Simulation summary

Within r2SCAN+rVV10, a-Sc$_{12.3}$Hf$_{11.4}$La$_{11.4}$Al$_{7.2}$O$_{34.6}$N$_{23.1}$ (remark: a learned potential made the glass) is found to have a dens. of 6.205 g/cm³, a modulus of elasticity in tension of 125 GPa, a mean coordination of the cations of 5.56, an avg. bond length of 2.218 angstrom and a formation energy per atom of -2.81 eV atom⁻¹.
a-Se-In-Ge (20 at.% In and 13 at.% Ge, balance Se) was studied in r2SCAN+rVV10 (remark: a learned potential made the glass), where its dens. equals 4.882 g/cm³, its modulus of elasticity in tension equals 22.9 GPa, its average CN equals 3.07, its avg. bond length equals 2.561 angstrom and its formation energy per atom equals -0.356 eV atom⁻¹.
amorphous Sb41Ge24Te35 was studied in r2SCAN+rVV10 (remark: a learned potential made the glass), where its dens. equals 5.869 g/cm³, its modulus of elasticity in tension equals 31.1 GPa, its average CN equals 3.03, its avg. bond length equals 2.783 angstrom and its formation energy per atom equals 0.0767 eV atom⁻¹.
amorphous hafnium barium oxide (Hf$_{0.61}$Ba$_{0.39}$O$_{1.61}$) was studied in r2SCAN+rVV10 (remark: a learned potential made the glass), where its dens. equals 7.390 g/cm³, its modulus of elasticity in tension equals 77.9 GPa, its mean coordination of the cations equals 6.32, its avg. bond length equals 2.386 angstrom and its formation energy per atom equals -3.56 eV atom⁻¹.
Within r2SCAN+rVV10, amorphous Zr66Si27Mg7 oxide (remark: a learned potential made the glass) is found to have a dens. of 4.569 g/cm³, a modulus of elasticity in tension of 111 GPa, a mean coordination of the cations of 5.71, an avg. bond length of 2.036 angstrom and a formation energy per atom of -3.42 eV atom⁻¹.
amorphous Ge50Si20Se30 was studied in r2SCAN+rVV10 (remark: a learned potential made the glass), where its dens. equals 4.469 g/cm³, its modulus of elasticity in tension equals 60.0 GPa, its average CN equals 3.40, its avg. bond length equals 2.425 angstrom and its formation energy per atom equals -0.0275 eV atom⁻¹.
amorphous Ni-Ta alloy (16 at.% Ta, balance Ni) was studied in r2SCAN (remark: a learned potential made the glass), where its dens. equals 11.11 g/cm³, its average CN equals 12.1, its avg. bond length equals 2.533 angstrom and its formation energy per atom equals -0.0629 eV atom⁻¹.
Within r2SCAN+rVV10, amorphous Si67B28P5 oxide (remark: a learned potential made the glass) is found to have a dens. of 2.139 g/cm³, a modulus of elasticity in tension of 48.3 GPa, a mean coordination of the cations of 3.74, an avg. bond length of 1.558 angstrom and a formation energy per atom of -2.81 eV atom⁻¹.